Ba2Cu3AgO4 (C2/m)
functional: DFT-PBEsol
formation enthalpy: -1.28 eV per atom

Ca3Mg2In2 (Immm, No. 71)
functional: SevenNet-0 (machine-learned potential)
formation enthalpy: -0.30 eV per atom

HfZrTiTe6 (Cm, No. 8)
functional: r2SCAN+D3(BJ)
formation enthalpy: -0.95 eV per atom

Ba2CaMgGe2 (Pmc21)
functional: DFT (LDA)
remark: doubtful: it includes the strain energy of another functional's geometry
formation enthalpy: -0.65 eV per atom

Y2CuGe6 (Amm2, No. 38)
functional: PET-OMAD-S (machine-learned potential)
formation enthalpy: -0.50 eV per atom

KAuCdS2 (P2/c, No. 13)
functional: DFT-PBEsol
formation enthalpy: -0.69 eV per atom

AsP2S6 (P-31m, No. 162)
functional: PBEsol+D3(BJ)
formation enthalpy: -0.26 eV per atom

Ag4SnSe5 (I4/m, No. 87)
functional: DFT-PBEsol
formation enthalpy: -0.14 eV per atom